- aqueous [Cu(C6H5O7)(H2O)]²⁻ ion, roughly tetrahedral, singlet, ligand bound by 1 alcohol OH and 2 carboxyl O, protonated at coordinated alcohol O; ligand, in any protonation state: citrate: ωB97M-V/SMD//B3LYP-D4 with no outer waters lowest Wiberg bond index (WBI) among the Cu–carboxyl O bonds 0.09, largest Wiberg bond index between Cu and a carboxyl O of the ligand 0.14, Wiberg bond order from Cu to the ligand's alcohol OH 0.06, Wiberg bond index between copper and the aqua ligand 0.16